Calculated properties

| Formula | Case | Method | Remark | Result |
|---|---|---|---|---|
| SiHCl3 adsorbed on Si0.5Ge0.5(100)-(2×1), with one Cl on each dimer atom | coverage 0.82 per nm², intact | r2SCAN+rVV10 | one random arrangement of the alloy | shortest adsorbate-surface Si(ads)···Cl(surf) contact (non-bonded) 3.68 Å; largest-magnitude change in Si-Cl bond length on adsorption (signed) 0.003 Å; largest-magnitude change in Si-H bond length on adsorption (signed) -0.003 Å |
| trisilylamine adsorbed on Si(100)-(2×1), with one Cl on each dimer atom | undissociated, 0.85 molecules/nm² | r2SCAN+rVV10 | - | shortest adsorbate-surface Si(ads)···Cl(surf) contact (non-bonded) 3.60 Å |